[DFT-r2SCAN] tetragonal CaY2SnC (P4/mmm, #123): E_form = -0.73 eV/atom
[DFT (LDA)] tetragonal BeZnTe2 (I-42d, #122): E_form = -0.37 eV/atom
[vdW-DF3-opt1] Cs2NaSbSe4 (I-42m): E_form = -0.85 eV/atom
[SOGGA] trigonal GeSi10C (P3m1, #156): E_form = 0.18 eV/atom
[mBEEF] hexagonal HfTiOS (P63mc, #186): E_form = -1.78 eV/atom
[DFT-HSE06] BaCuTe2 (I-4m2) (remark: doubtful: it includes the strain energy of another functional's geometry): E_form = -0.98 eV/atom
[vdW-DF3-opt2] tetragonal LiCuInAlSe4 (I-4, #82): E_form = -0.74 eV/atom
[MS2] rhombohedral BaYTe2 (R-3m, #166) (remark: doubtful: it includes the strain energy of another functional's geometry): E_form = -1.65 eV/atom
[BEEF-vdW] monoclinic P2S (P21/m, #11): E_form = -0.05 eV/atom [measured: P4S2 (phase not stated): formation enthalpy = -104 kJ/mol (298 K)]
[MS-PBEl] hexagonal WVC2 (P-6, #174): E_form = 0.12 eV/atom
[DFT-HSE06] Pd3Bi (Pmmn): E_form = -0.44 eV/atom
[r²SCAN+SOC] orthorhombic Pd6In3HfGa2 (Cmmm, #65): E_form = -0.62 eV/atom
[DFT (LDA)] Ga2Al3As3Sb2 (Imm2) (remark: doubtful: it includes the strain energy of another functional's geometry): E_form = -0.29 eV/atom
[LAK] trigonal Sc2Ru3Sn (P-3m1, #164) (remark: doubtful: it includes the strain energy of another functional's geometry): E_form = -0.56 eV/atom
[SCAN] tetragonal ScTi2InC (P4/mmm, #123) (remark: doubtful: it includes the strain energy of another functional's geometry): E_form = -0.72 eV/atom
[RPA@r²SCAN] rhombohedral NaGeAs (R3m, #160): E_form = -0.35 eV/atom